Simulation summary

Rb2SiH5F in I4mm, (100) surface, 8.6 Å film
functional: HSEsol
calculated band gap: 3.47 eV

Pt2CoFe in Cm
functional: vdW-DF-cx
calculated band gap: 0.00 eV

ilmenite-type sodium manganese trichloride
functional: DD-RSH-CAM
calculated band gap: 7.43 eV

BaPdO3 in P63mc
functional: DFT (r2SCAN)
calculated band gap: 1.94 eV

PtNbSi in Pnma
functional: hybrid DFT (HSE06)
calculated band gap: 0.00 eV

Ga3VNb2F18 in P-1
functional: B3LYP
calculated band gap: 1.80 eV

CdSbO2Cl (1 1 0) in P2_1/m, slab thickness = 9.9 Å
functional: hybrid DFT (HSE06)
calculated band gap: 3.54 eV

Ge2Te3 in P-31m, sheet, 1 layer
functional: r2SCAN+rVV10
calculated band gap: 0.00 eV

CsRb3Pd2Se4 in Cm
functional: DFT (r2SCAN)
calculated band gap: 1.06 eV

Ta2NbTi5C6 in Amm2
functional: hybrid DFT (HSE06)
calculated band gap: 0.00 eV

HgLiKF6 (11-20) in P312, slab thickness = 8.1 Å
functional: r2SCAN+SOC
remark: doubtful: the cells may differ in a second way, such as a distortion that only some of them made, so their differences needn't come from the stated change
calculated band gap: 0.18 eV

Zn5PdPt4 in P4/mmm
functional: HISS
calculated band gap: 0.00 eV